Calculated properties

According to HSE06, a defect pair of gallium-site scandium and gallium-site manganese in wurtzite gallium nitride (charge 0, spin 2, about Cs symmetry, nucleus: Ga with 4 N at 1.94 to 1.95 Å, 3.28 Å from the atom with the most spin, mean of 2 alike) (remark: the isotropic part lacks core polarization) has an isotropic ⁶⁹Ga hyperfine coupling a of 11.4 MHz and an axial ⁶⁹Ga hyperfine coupling b (A∥ = a + 2b) of 0.73 MHz. At the PBEsol on HSE06 geometries level, a defect pair of arsenic-site sulfur and gallium on the arsenic site in zincblende gallium arsenide [F-43m, #216] (charge 0, spin 1/2, about C1 symmetry, nucleus: Ga with 1 Ga at 2.37 Å and 3 As at 2.46 to 2.47 Å, 2.37 Å from the atom with the most spin) (remark: sensitive to the k-mesh; rough, as it's sensitive to the k-mesh; the isotropic part lacks core polarization) shows an isotropic ⁶⁹Ga hyperfine coupling a of -41.6 MHz and an axial ⁶⁹Ga hyperfine coupling b (A∥ = a + 2b) of 0.02 MHz. At the r2SCAN on HSE06 geometries level, gallium-site lithium in beta-gallium(III) oxide [C2/m, #12] (charge -1, spin 1/2, on the Ga site with 4 O at a mean 1.84 Å, about Cs symmetry, nucleus: Ga with 6 O at 1.93 to 2.10 Å, 2.01 Å from the atom with the most spin, mean of 2 alike) (remark: the isotropic part lacks core polarization; in a test radical the isotropic part was over 25% off the all-electron value) shows an isotropic ⁶⁹Ga hyperfine coupling a of -68.3 MHz and an axial ⁶⁹Ga hyperfine coupling b (A∥ = a + 2b) of -1.11 MHz. According to r2SCAN on HSE06 geometries, Mg on Ga's site next to O on P's site in zinc-blende GaP [F-43m] (charge -1, spin 1/2, about Cs symmetry, nucleus: Ga with 4 P at 2.35 to 2.36 Å, 3.87 Å from the atom with the most spin, mean of 2 alike) (remark: the isotropic part lacks core polarization; in a test radical the isotropic part was over 25% off the all-electron value) has an isotropic ⁶⁹Ga hyperfine coupling a of 141 MHz and an axial ⁶⁹Ga hyperfine coupling b (A∥ = a + 2b) of 6.48 MHz.